Simulation summary

[rev-vdW-DF2] GeNb2GaSb2 (space group P-4m2): calculated electronic band gap = 0.0 eV
[B3LYP+SOC] HgMg3Se3Te (space group P3m1), (11-20)-plane biaxial strain: -1.2%: calculated electronic band gap = 1.3 eV
[M06-SX] GeSi10C (space group P3m1): calculated electronic band gap = 0.0 eV
[BEEF-vdW] CsSrH2F (space group P4/mmm), at 1.5 GPa: calculated electronic band gap = 3.0 eV
[HSE06] NbSiBi (space group P4/nmm): calculated electronic band gap = 0.0 eV
[HSE06] K5AuBr4 (space group C2/m): calculated electronic band gap = 4.0 eV
[r2SCAN+rVV10] CdPd2Cu (space group Fm-3m), at the lattice parameters of ZnPd2Cu: calculated electronic band gap = 0.0 eV
[HSEsol+SOC] Ti2Au2NiCuZn2 (space group P-4m2): calculated electronic band gap = 0.0 eV